SevenNet-0+D3(BJ) (machine-learned potential) gives As substituting for Zn in chalcopyrite ZnGeP2 (I-42d) (1 in 8) a substitution energy of 0.97 eV.
DFT-LDA gives Fe substituting for Ru in MgRuIn2 (Cmcm) (1 in 6) (remark: doubtful: it includes the strain energy of another functional's geometry) a substitution energy of 0.89 eV.
DFT-LDA predicts that In replacing Zn in tetragonal Hg₂Zn₂SeTe₃ (P4̄m2) (1 of 8 replaced) (remark: doubtful: it includes the strain energy of another functional's geometry) has a substitution energy of 0.75 eV.
r2SCAN+D3(BJ)+SOC predicts that Cd replacing Au in cubic ZrAu₂Ga (Fm3̄m) (1 of 16 replaced) has a substitution energy of 0.91 eV.
MACE-MPA-0 (machine-learned potential) gives Mg replacing Na (site 3 of 3) in rhombohedral Na₃InCl₆ (R3) (1 of 9 replaced) a substitution energy of 0.35 eV.
MACE-MPA-0 (machine-learned potential) predicts that Pb substituting for Tl in TlGeI3 (Pnma) (1 in 8) has a substitution energy of 0.40 eV.
r2SCAN meta-GGA gives Cr substituting for Ag in chalcopyrite AgGaS2 (I-42d) (1 in 8) a substitution energy of 0.02 eV.
r2SCAN meta-GGA gives Sb substituting for Se in CsCrSe2 (R-3m) (1 in 14) a substitution energy of 2.54 eV.
rev-vdW-DF2 gives Mo substituting for Sn in 1T-SnSe2 (P-3m1) (1 in 9) (remark: doubtful: it relaxed to a cell whose proportions differ from the given one's by over 8%) a substitution energy of 0.38 eV.
PET-OMat-S (machine-learned potential) gives K substituting for La in Ba2LaTaO6 (R-3) (1 in 4) a substitution energy of 8.10 eV.
PET-OMat-S (machine-learned potential) gives Ni replacing Ag in trigonal Ag₂Zn₇ (P3̄1m) (1 of 6 replaced) a substitution energy of -0.23 eV.
DFT (PBEsol) predicts that Ir substituting for Pt in PtN2 (Pa-3) (1 in 8) has a substitution energy of 0.38 eV.
HSE06 hybrid DFT predicts that Cd substituting for Ag in AgCu4Al3 (Pmma) (1 in 4) has a substitution energy of 0.28 eV.
r2SCAN meta-GGA gives Bi substituting for Mo (site 3 of 3) in HfMoN2 (P312) (1 in 9) a substitution energy of 5.25 eV.
r2SCAN meta-GGA gives Cl replacing O (4-fold site) in post-perovskite calcium iridate (1 of 18 replaced) a substitution energy of 2.73 eV.
BEEF-vdW predicts that Sb substituting for S in HgIn4P4S (R3m) (1 in 4) (remark: doubtful: it includes the strain energy of another functional's geometry) has a substitution energy of 1.78 eV.